DFT results

r2SCAN run on Hf3InN (space group Cmcm), (001) surface finished: E_surf = 1.9 J m⁻²
r2SCAN run on K1 O6 Te2 Y1(101) surface (space group Pnma) finished: E_surf = 0.3 J m⁻²
r2SCAN run on γ-Si₃N₄(310) surface finished: E_surf = 3.1 J m⁻²; vs measured: Si3N4 (phase not stated): mean surface energy 1.8 J/m² (powder, clean, not oxidised)
r2SCAN run on Al2 Ti3(011̄8) surface (space group R3̄m) finished: E_surf = 2.0 J m⁻²
r2SCAN run on Sc6MgIr5 (space group Immm), (112) surface finished: E_surf = 1.7 J m⁻²
r2SCAN+rVV10 run on Cu2 In2 S5 Zn1(201̄) surface (space group Cm) finished: E_surf = 0.7 J m⁻²
r2SCAN+rVV10 run on Ag2 Ge1 S1 Te2(201) surface (space group Cmc2₁) (remark: perhaps lowered by a distortion) finished: E_surf = 0.3 J m⁻²
r2SCAN+rVV10 run on Ac2 Ca1 Ge2(211) surface (space group P4/mbm) finished: E_surf = 1.1 J m⁻²
r2SCAN run on half-Heusler ZrRhSb(110) surface finished: E_surf = 1.7 J m⁻²
r2SCAN+rVV10 run on Li3 Se8 Sn4(130) surface (space group C2/m) finished: E_surf = 0.4 J m⁻²
r2SCAN run on Al3 Cu1 Gd1(110) surface (space group I4mm) finished: E_surf = 1.5 J m⁻²
r2SCAN+rVV10 run on Cd1 Na8(310) surface (space group I4/mmm) finished: E_surf = 0.3 J m⁻²
r2SCAN run on monoclinic Cu2SiS3 (space group Cc), (010) surface finished: E_surf = 0.5 J m⁻²
r2SCAN+rVV10 run on Cd1 Mg1 Te2(101̄4) surface (space group R3m) finished: E_surf = 0.5 J m⁻²
r2SCAN+rVV10 run on Al1 Ge1 Ho1(130) surface (space group Cmcm) finished: E_surf = 1.2 J m⁻²
r2SCAN run on CsCl-type ScIr(110) surface finished: E_surf = 2.1 J m⁻²